compound & system & functional & remark & result \\
\hline
surface obtained by adding 5.1 HCl units per nm² to clean Si(100) with p(2×2) dimer buckling & recoil ejection of Cl from the surface, Cl recoil perpendicular to and away from the surface, outermost site, 1 Cl–Si surface bond, cell area 1.18 nm², 0 K & r2SCAN meta-GGA & this method missed its lab check on differences between elements' cohesive energies & frozen-atom removal energy (to take neutral Cl far away with every atom frozen) 4.19 eV \\
α-quartz SiO2(0001) with 9.7 geminal silanols per nm² & recoil ejection of H from the surface, kick along the outward normal to the H atom, which has 1 H-O bond to the surface and is outermost, 1.44 nm² cell at 0 K & r2SCAN meta-GGA & not checked against measurements & frozen-atom removal energy (to take neutral H far away with every atom frozen) 5.71 eV \\
H-passivated Si₀.₅Ge₀.₅(100)-2×1 (one H on every dimer atom) after an uptake of 1.6 HF/nm² & recoil ejection of SiF2 from the surface, kick along the outward normal to the group SiF2 as a whole, which has 1 Si-Si and 1 Si-Ge bonds to the surface and whose Si lies 1.45 Å below the highest atom, 1.22 nm² cell at 0 K & r2SCAN meta-GGA & not checked against measurements & frozen-atom removal energy (to take neutral SiF2 far away with every atom frozen) 3.48 eV \\
β-Si3N4(0001) with 6.0 NH2 and 6.0 NH per nm², then modified (added HCl: 0.7 per nm²) & recoil ejection of Cl from the surface, kick along the outward normal to the Cl atom, which has no covalent bonds to the surface and is outermost, 1.50 nm² cell at 0 K & r2SCAN+rVV10 on r2SCAN geometries & not checked against measurements; it's an ion on the surface but leaves neutral, so this includes moving an electron & frozen-atom removal energy (to take neutral Cl far away with every atom frozen) 5.53 eV \\